DFT results

r2SCAN gives the Hf2Ni2Sn(100) surface (space group P4_2/mnm, tetragonal) (7.0 Å slab) a work function of 3.9 eV.

optPBE-vdW predicts that a neutral O interstitial in Mg2WRh3 (space group P4/mmm, tetragonal) (24-atom supercell) has a density of states within about 0.4 eV of the Fermi level of 0.619 states/eV per atom.

PBEsol predicts that the ordered Zr0.5Ti0.5As(11-20) surface (space group P6_3mc, hexagonal) (5.5 Å slab) has a density of states within about 0.2 eV of the Fermi level of 0.570 states/eV per atom.

PBEsol gives the Fe4Pd4Ni(110) surface (space group I4/mmm, tetragonal) (11.4 Å slab) a work function of 4.7 eV.

r2SCAN predicts that SrMgNiGa (space group R3m, rhombohedral) has a density of states within about 0.4 eV of the Fermi level of 0.578 states/eV per atom.

r2SCAN predicts that a slab cut parallel to the (010) plane of NbW (thickness ≈ 11 Å, indexed as {100} in the underlying cubic cell, Re substituted for the outermost W) has a density of states within about 0.2 eV of the Fermi level of 0.836 states/eV per atom.

SevenNet-0 (machine-learned potential) predicts that Rh5Zn (space group P4/mmm, tetragonal) (remark: without LO-TO splitting) has a top optical phonon of 198 cm⁻¹.

PBEsol predicts that the calcium ruthenium trioxide(001) surface (space group Pnma, orthorhombic) (7.9 Å slab) (remark: doubtful) has a net moment of 0.2 μB per atom.

vdW-DF2 gives the ordered In0.75Ga0.25N(11-20) surface (space group R-3m, rhombohedral) (4.8 Å slab) (remark: doubtful) a work function of 4.8 eV.

PBEsol gives the VNiGa2(110) surface (space group P4/mmm, tetragonal) (5.7 Å slab) (remark: doubtful) a calculated band gap of 0.0 eV.

sX-LDA gives the ordered Mg0.5Zn0.5S(010) surface (space group Pmc2_1, orthorhombic) (6.8 Å slab) a calculated band gap of 3.6 eV.

optB86b-vdW predicts that TaWSe3Te (space group P3m1, trigonal) has a density of states within about 0.4 eV of the Fermi level of 0.426 states/eV per atom.

HSE06 predicts that PbCd2HgSe4 (space group I-42m, tetragonal) has a volume of 32 Å³ per atom.

HSEsol gives a slab cut parallel to the (110) plane of Cs2NaScH6 (~9 Å thick, outermost H replaced by I) (remark: doubtful: this k-mesh is coarse for a metal) a work function of 3.2 eV.

PBEsol gives Nd2Bi3SbO8I2 (space group I4mm, tetragonal) a density of 8.097 g/cm³, a mean distance to the nearest neighbour of 2.398 Å, a lattice constant a of 5.545 Å, a lattice constant c of 18.93 Å, a mean distance from Bi to its 4 nearest neighbours of 2.264 Å and a mean distance from Sb to its 4 nearest neighbours of 2.139 Å.

vdW-DF-C09 predicts that the zinc metagermanate(100) surface (space group Pnma, orthorhombic) (10.1 Å slab) has an electron affinity of 4.8 eV.